First-principles data

transition-state theory on ωB97M-V//r2SCAN+rVV10 gives HfCl4 adsorbed on a full inhibitor layer of CF3COOH (bound by CF3COOH + NH2* → C2O2F3* + NH3; 3.4 per nm²) on amorphous Si3N4 with 4.3 NH2 and 4.3 NH per nm² (1.16 nm² cell) (remark: not checked against measurements; one patch of a glass that a learned potential made; the slab has a lower form; with estimated vibrations) an activation energy for molecular desorption from the Arrhenius equation at 250 °C of 1.23 eV, a common logarithm of k_des in s⁻¹ for the molecularly adsorbed species leaving intact at 150 °C of 4.1, a common logarithm of k_des in s⁻¹ for the molecularly adsorbed species leaving intact at 250 °C of 7.0 and a common logarithm of k_des in s⁻¹ for the molecularly adsorbed species leaving intact at 350 °C of 8.9.
transition-state theory on rev-vdW-DF2//r2SCAN+rVV10 gives tetrakis(dimethylamido)titanium adsorbed on a full inhibitor layer of acetylacetone (enol) (bound by Hacac → C5H7O2* + ½ H2; 2.5 per nm²) on clean (0001) facet of Ru (1.57 nm² of surface per supercell) (remark: not checked against measurements; with estimated vibrations) an activation energy for molecular desorption from the Arrhenius equation at 250 °C of 0.67 eV, a common logarithm of k_des in s⁻¹ for the molecularly adsorbed species leaving intact at 150 °C of 10.8 and a common logarithm of k_des in s⁻¹ for the molecularly adsorbed species leaving intact at 250 °C of 12.4.
transition-state theory on HSE06-D3(BJ)//r2SCAN+rVV10 gives bis(tert-butylimido)bis(dimethylamido)molybdenum adsorbed on amorphous Al₂O₃ surface with an OH density of 7.2 nm⁻² (2.22 nm² of surface per supercell) (remark: not checked against measurements; includes a surface proton's move; one patch of a glass that a learned potential made; the slab has a lower form) an activation energy for molecular desorption from the Arrhenius equation at 250 °C of 1.69 eV, a common logarithm of k_des in s⁻¹ for the molecularly adsorbed species leaving intact at 150 °C of 4.5, a common logarithm of k_des in s⁻¹ for the molecularly adsorbed species leaving intact at 250 °C of 8.3, a common logarithm of k_des in s⁻¹ for the molecularly adsorbed species leaving intact at 350 °C of 10.9 and a common logarithm of k_des in s⁻¹ for the molecularly adsorbed species leaving intact at 450 °C of 12.8.
transition-state theory on r2SCAN+rVV10 predicts that trimethylaluminium adsorbed on a full inhibitor layer of bis(dimethylamino)dimethylsilane (bound by SiMe2(NMe2)2 + H* → SiC4H12N* + C2H7N; 2.1 per nm²), less one molecule per cell, on amorphous SiO₂ surface with an OH density of 4.1 nm⁻² (1.45 nm² of surface per supercell) (remark: not checked against measurements; one patch of a glass that a learned potential made; the reference layer relaxed to a lower form; the slab has a lower form; with estimated vibrations) has an activation energy for molecular desorption from the Arrhenius equation at 250 °C of 1.14 eV, a log10 of the attempt frequency for molecular desorption in s⁻¹ at 250 °C of 17.7, a common logarithm of k_des in s⁻¹ for the molecularly adsorbed species leaving intact at 150 °C of 4.1, a common logarithm of k_des in s⁻¹ for the molecularly adsorbed species leaving intact at 250 °C of 6.7 and a common logarithm of k_des in s⁻¹ for the molecularly adsorbed species leaving intact at 350 °C of 8.5.
transition-state theory on rev-vdW-DF2//r2SCAN+rVV10 gives Mo(CO)6 adsorbed on a full inhibitor layer of trimethoxy(propyl)silane (bound by Si(nPr)(OMe)3 → SiC5H13O2* + CH2O* + ½ H2; 2.0 per nm²) on clean (110) facet of Mo (1.54 nm² of surface per supercell) (remark: not checked against measurements; with estimated vibrations) an activation energy for molecular desorption from the Arrhenius equation at 250 °C of 0.36 eV, a common logarithm of k_des in s⁻¹ for the molecularly adsorbed species leaving intact at 150 °C of 12.1 and a common logarithm of k_des in s⁻¹ for the molecularly adsorbed species leaving intact at 250 °C of 12.9.
transition-state theory on rev-vdW-DF2//r2SCAN+rVV10 predicts that MoF6 adsorbed on a full inhibitor layer of aniline (bound by aniline → C6H6N* + ½ H2; 4.5 per nm²), less one molecule per cell, on clean TiN(100) surface (1.78 nm² of surface per supercell) (remark: not checked against measurements; it binds more strongly between the inhibitors; the adsorbed precursor is ionized, so this holds only at about one per cell; with estimated vibrations) has an activation energy for molecular desorption from the Arrhenius equation at 400 °C of 0.95 eV, a common logarithm of k_des in s⁻¹ for the molecularly adsorbed species leaving intact at 250 °C of 6.2, a common logarithm of k_des in s⁻¹ for the molecularly adsorbed species leaving intact at 400 °C of 8.2 and a common logarithm of k_des in s⁻¹ for the molecularly adsorbed species leaving intact at 550 °C of 9.5.
transition-state theory on rev-vdW-DF2//r2SCAN+rVV10 gives H2O adsorbed on a full inhibitor layer of trimethoxy(propyl)silane (bound by Si(nPr)(OMe)3 + H* → SiC5H13O2* + CH4O; 2.0 per nm²) on amorphous TiO₂ surface with an OH density of 4.1 nm⁻² (1.46 nm² of surface per supercell) (remark: r2SCAN+rVV10 missed its lab check on layers' densities and losses; one patch of a glass that a learned potential made; the reference surface relaxed to a lower form) an activation energy for molecular desorption from the Arrhenius equation at 250 °C of 0.63 eV, a common logarithm of k_des in s⁻¹ for the molecularly adsorbed species leaving intact at 150 °C of 8.6, a common logarithm of k_des in s⁻¹ for the molecularly adsorbed species leaving intact at 250 °C of 10.0, a common logarithm of k_des in s⁻¹ for the molecularly adsorbed species leaving intact at 350 °C of 11.0 and a common logarithm of k_des in s⁻¹ for the molecularly adsorbed species leaving intact at 450 °C of 11.7.
transition-state theory on optB88-vdW//r2SCAN+rVV10 predicts that bis(diethylamino)silane adsorbed on a full inhibitor layer of (dimethylamino)trimethylsilane (bound by SiMe3(NMe2) → SiC5H14N* + ½ H2; 2.0 per nm²), less one molecule per cell, on clean (110) facet of W (1.48 nm² of surface per supercell) (remark: not checked against measurements; with estimated vibrations) has an activation energy for molecular desorption from the Arrhenius equation at 250 °C of 3.26 eV, a common logarithm of k_des in s⁻¹ for the molecularly adsorbed species leaving intact at 150 °C of -18.4, a common logarithm of k_des in s⁻¹ for the molecularly adsorbed species leaving intact at 250 °C of -11.0 and a common logarithm of k_des in s⁻¹ for the molecularly adsorbed species leaving intact at 350 °C of -5.9.
transition-state theory on HSE06-D3(BJ)//r2SCAN+rVV10 predicts that (cyclopentadienyl)tris(dimethylamido)hafnium adsorbed on a full inhibitor layer of ethanol (bound by EtOH + OH* → C2H5O* + H2O; 5.9 per nm²), less one molecule per cell, on amorphous HfO₂ surface with an OH density of 6.7 nm⁻² (1.19 nm² of surface per supercell) (remark: not checked against measurements; one patch of a glass that a learned potential made; with estimated vibrations) has an activation energy for molecular desorption from the Arrhenius equation at 250 °C of 0.90 eV, a common logarithm of k_des in s⁻¹ for the molecularly adsorbed species leaving intact at 150 °C of 8.4, a common logarithm of k_des in s⁻¹ for the molecularly adsorbed species leaving intact at 250 °C of 10.4 and a common logarithm of k_des in s⁻¹ for the molecularly adsorbed species leaving intact at 350 °C of 11.8.
transition-state theory on rev-vdW-DF2//r2SCAN+rVV10 predicts that bis(ethylcyclopentadienyl)ruthenium adsorbed on a full inhibitor layer of pyrrole (bound by pyrrole → C4H4N* + ½ H2; 4.0 per nm²), less one molecule per cell, on clean (111) facet of Cu (1.48 nm² of surface per supercell) (remark: not checked against measurements; with estimated vibrations) has an activation energy for molecular desorption from the Arrhenius equation at 250 °C of 0.84 eV, a common logarithm of k_des in s⁻¹ for the molecularly adsorbed species leaving intact at 150 °C of 8.2, a common logarithm of k_des in s⁻¹ for the molecularly adsorbed species leaving intact at 250 °C of 10.1 and a common logarithm of k_des in s⁻¹ for the molecularly adsorbed species leaving intact at 350 °C of 11.4.